Calculated properties

polar orthorhombic (Pca21) ZrO$_2$ with Mg on 3.12% of the cation sites and compensating vacancies on 1.56% of the O sites, (001) epitaxial film, biaxial strain of +1%, alloy modelled by one Zr$_{31}$MgO$_{63}$ SQS, spatially uniform switching where the spacer layers turn polar and the polar layers turn into spacers by LDA (remark: not checked against measurements) -> ΔE(reversed − initial), same dopant site occupancy 17.6 meV per formula unit, half the switched polarization along c 49.4 μC cm⁻²
underdense amorphous InGaZnO$_4$ of density 5.53 g/cm³, O atom (bonded to 1 Ga and 2 Zn; 3.01 Å from the defect) at an O vacancy holding two H (charge 0; as two H on metals; the missing O was bonded to 1 Ga and 2 Zn; nearest metals Zn at 1.7 Å, Ga at 2.2 Å, Zn at 2.6 Å, Zn at 3.3 Å and Ga at 3.7 Å) by r2SCAN (remark: not checked against measurements; a learned potential made the glass; includes a lasting rearrangement of the glass; with the core hole its sign may differ) -> initial-state ΔBE(O 1s) vs. the O mean in the defect-free film -0.61 eV, initial-state contribution to the O 1s binding energy shift, referenced to the same atom with no defect present -0.47 eV
Ti-doped m-ZrO$_2$ (P21/c), 12.5 cat% Ti, unstressed, disorder represented by a single Zr$_{28}$Ti$_4$O$_{64}$ quasirandom cell by r2SCAN (remark: not checked against measurements) -> direction-averaged optical permittivity 5.07
4H-carborundum, N-vacancy pair (N$_{\mathrm{C}}$–V$_{\mathrm{C}}$), most stable configuration of each charge state by HSE06 (remark: its two charges lie on unlike sites or axes; not checked against measurements) -> ε(+1/0) − E$_{VBM}$ at ΔV/V = -1.5% (hydrostatic) 1.870 eV, ε(+1/0) − E$_{VBM}$ at ΔV/V = +1.5% (hydrostatic) 1.777 eV, Fermi level above E$_V$ at which the stable charge state changes between +1 and 0, with -2% biaxial strain in the (001) plane 1.510 eV, (+1/0) charge transition level above the VBM at -1% strain under uniaxial stress along [100], most favorable defect orientation 1.739 eV, (+1/0) charge transition level above the VBM at +1% strain under uniaxial stress along [100], most favorable defect orientation 1.787 eV
Al$_2$O$_3$(0001) (α phase, clean surface), ordered monolayer of the carboxylic acid C5H10O2 (R-COOH → RCOO* + H*, R = butyl, H* on a surface anion), 3.41 molecules/nm², 2 per cell by BEEF-vdW on rev-vdW-DF2 geometries (remark: not checked against measurements; a surface atom has sunk, which raises the work function, and another form may be as low) -> ΔE$_{rxn}$ per molecule (vs uncoated surface + gas, negative if favourable) -2.18 eV
HfO$_2$ in space group Pca2₁ (No. 29), (001) film, biaxial strain ε = 0%, uniform switching, tetragonal pathway by LDA (remark: the same calculation in r2SCAN+rVV10 missed its lab check; real films switch at far lower fields) -> homogeneous-switching coercive field from the path's steepest slope, forward 19.1 MV/cm, ideal coercive field from the steepest point of the switching energy profile, backward 19.1 MV/cm
Ru(0001)-(2×2) with 0.25 ML of O in hcp sites, surface Ru atom (bonded to H and 9 Ru, and to Si of the adsorbate; 1.1 Å below the adsorbate-free surface's top heavy atom; one of 4 alike) beside reacted Si2H6 (split into 2 × SiH2 (on O and Ru) and 2 × H (on Ru)), coverage 0.99 × 10¹⁴ cm⁻² by r²SCAN on r²SCAN+rVV10 geometries (remark: other products may be lower) -> ground-state QTAIM charge of Ru -0.10 e, QTAIM charge of Ru in the presence of the core hole, including the hole's charge -0.39 e, full span of initial-state Ru 3d5/2 XPS shifts within the set of like atoms (highest − lowest) 0.13 eV
bare Cu(111) slab, surface Cu atom (bonded to 9 Cu, and to Cl of the adsorbate; 0.1 Å above the adsorbate-free surface's top heavy atom; one of 4 alike) beside reacted MoOCl4 (split into Cl3MoO (on Cu) and Cl (on Cu)), coverage 1.14 × 10¹⁴ cm⁻² by PBEsol ΔSCF on r²SCAN+rVV10 geometries (remark: its lab check passed, but had no case like this; other products may be lower) -> Cu 2p3/2 binding energy (referenced to the Fermi level, calibrated to one measured line) 932.53 eV, copper 2p3/2 core-electron binding energy shift (ΔCEBE) from the same level in the substrate -0.28 eV
aqueous SiHF-Si on an edge of a ten-atom cage cut from silicon and capped with H, as on a (100) face, before any attack on the bond shown by the dash by B3LYP-D4/C-PCM -> r(Si–Si_leaving) 2.346 angstrom
rutile TiO2 with 2 Ga for Ti and 1 O vacancy in 8 formula units, lowest arrangement found, (110) film clamped to the lattice of MoO2, space group P1, the ideal rutile cell's axes a ≤ b by r²SCAN+rVV10 (remark: not checked against measurements; for one orientation of the dopants; the cell is polar, so this may be a frozen ferroelectric's response; undoped rutile TiO2 comes out much too soft; includes local shifts around the defects) -> P$_{ionic}$ from formal oxidation states 6.8 μC cm⁻²
gaseous Sn(nBu)Cl3, name: butyltrichlorotin by ωB97M-V//ωB97X-D3(BJ) -> Cl 3p component of the MO hosting the attached electron after geometry relaxation of the anion 36 %, Sn 5s component of the MO hosting the attached electron after geometry relaxation of the anion 28 %, Sn 5p component of the MO hosting the attached electron after geometry relaxation of the anion 24 %, C 2p component of the MO hosting the attached electron after geometry relaxation of the anion 6 %, r$_{rms}$ (added-electron orbital, anion at its optimized geometry) 2.3 angstrom
adsorbate-free Pt(111) surface, ordered monolayer of the thiol C4H10S (R-SH → RS* + ½ H2, R = butyl), 3.75 molecules/nm², 1 per cell by r²SCAN+rVV10 on rev-vdW-DF2 geometries (remark: not checked against measurements) -> ΔE$_{rxn}$ per molecule (vs uncoated surface + gas, negative if favourable) -2.03 eV, work function of the bare surface 5.82 eV
rutile TiO$_2$ supercell (8 formula units) with 4 Hf substituting for Ti, stress-free monoclinic Cm structure, one SQS configuration, indexed on the ideal rutile cell with a ≤ b by r²SCAN+rVV10 (remark: not checked against measurements; from finite fields, so perhaps 2-3% low) -> a-axis high-frequency permittivity ε$_∞$ 5.00, ε$_∞$ (E ∥ b) 5.00, clamped-ion dielectric constant in the c direction 5.84
Zr(NEtMe)4 adsorbed on fluorinated monoclinic ZrO2(-111), with 18.0 F per nm², molecular adsorbate, areal density 0.75 nm⁻² by r²SCAN+rVV10 (remark: the surface is metastable, as it has a lower form; a bond of the surface opens) -> shortest N(adsorbate)-Zr(surface) bond length 2.27 angstrom, shortest Zr(adsorbate)-F(surface) bond length 2.39 angstrom, largest Zr-N bond length change, adsorbed minus free molecule 0.146 angstrom, largest C-N bond length change, adsorbed minus free molecule 0.036 angstrom, largest C-H bond length change, adsorbed minus free molecule 0.019 angstrom
β-trisilicon tetranitride, Al in an interstitial position (Al$_{\mathrm{i}}$) by G0W0@r²SCAN + r²SCAN relaxation energies (remark: a lower state may be missing; a charge may not be stable; an unsure finite-size correction; the carriers may be the host's own; the host's gap may be too narrow; not converged with the cell's size; not checked against measurements) -> (−4/−5) transition level above the valence band 6.07 eV
Al(CH2CHCH2)(CH3)2 adsorbed on Al/Ni-terminated NiAl(110) by optB88-vdW//rev-vdW-DF2 (remark: the same calculation in rev-vdW-DF2 missed its lab check on binding energies) -> adsorption Gibbs free energy ΔG$_{ads}$(T, p) at T = 200 °C and p = 10 Pa, harmonic approximation 0.11 eV, adsorption Gibbs free energy ΔG$_{ads}$(T, p) at T = 300 °C and p = 10 Pa, harmonic approximation 0.41 eV, adsorption Gibbs free energy ΔG$_{ads}$(T, p) at T = 400 °C and p = 10 Pa, harmonic approximation 0.69 eV